Computed values

- MoO2Cl2 + HF → MoO(OH)Cl2F (addition, gas phase): r2SCAN-D4//ωB97X-D3(BJ) (remark: not checked against measurements) reaction enthalpy at 298 K -28.0 kJ/mol
- the gas-phase protolysis Hf(CH3O)4 + N2H4 → Hf(NH2NH)(CH3O)3 + CH3OH: ωB97M-V//ωB97X-D3(BJ) (remark: this method missed its lab check on transition metals' reaction enthalpies) reaction enthalpy at 298 K 41.2 kJ/mol, Gibbs energy of reaction at 100 °C and 1 bar 36.2 kJ/mol, Gibbs energy of reaction at 200 °C and 1 bar 33.8 kJ/mol, Gibbs energy of reaction at 300 °C and 1 bar 31.2 kJ/mol, Gibbs energy of reaction at 400 °C and 1 bar 28.3 kJ/mol